Ag3B2 in P4/mbm, #127 was studied in r2SCAN, where its net magnetic moment equals 0.00 μB per atom.
Within r2SCAN, Zr4MoC5 in R-3m, #166 is found to have a net magnetic moment of 0.00 μB per atom.
Within r²SCAN+U+rVV10, NiFe5In6O18 in P-62m, #189 (remark: the magnetic order is undecided) is found to have a net magnetic moment of 0.20 μB per atom.
Within r²SCAN+rVV10, FeHfNS2 in I4/mmm, #139 is found to have a net magnetic moment of 0.00 μB per atom.
Within r2SCAN, Ba5GeN2 in P21/m (remark: the magnetic order is undecided) is found to have a net magnetic moment of 0.02 μB per atom.
La4O5 in P-3m1 was studied in r2SCAN, where its net magnetic moment equals 0.01 μB per atom.
VSbS3 in Pnma, #62 was studied in r²SCAN+rVV10, where its net magnetic moment equals 0.40 μB per atom.
Within r²SCAN+U, SrLaCuMnO6 in R3, #146 is found to have a net magnetic moment of 0.00 μB per atom.
Within r2SCAN, LiMoO3 in R3c, #161 is found to have a net magnetic moment of 0.00 μB per atom.
Within r²SCAN+rVV10, Sn2SbO6 in P3, #143 is found to have a net magnetic moment of 0.00 μB per atom.
Within r2SCAN, Zr3Cu5 in P21, #4 (remark: the magnetic order is undecided) is found to have a net magnetic moment of 0.01 μB per atom.
Within r2SCAN, ScFe2Ge in P63/mmc, #194 is found to have a net magnetic moment of 1.07 μB per atom.